r2SCAN, at 300 K with vibrations gives Sc5Hf3N8 (space group R-3m) an equilibrium volume at 300 K (r2SCAN + phonons) of 11.54 Å3/atom.
r2SCAN+rVV10 gives orthorhombic Sc3As2Se (space group Immm) a formation energy from the elements of -1.7 eV/atom.
r2SCAN+rVV10 predicts that orthorhombic BiCuPdS3 (space group P212121) has a net magnetization of 0.0 μ_B/atom.
r²SCAN predicts that the (001) surface plane of tetragonal Cu2MnSiTe4 (space group I-42m) has a H adsorption energy (r2SCAN) of 0.40 eV, a CH3 adsorption energy using the regularized-restored SCAN (r²SCAN) functional of 1.60 eV and a difference in adsorption energy (H minus CH3) at the r2SCAN level of -1.19 eV.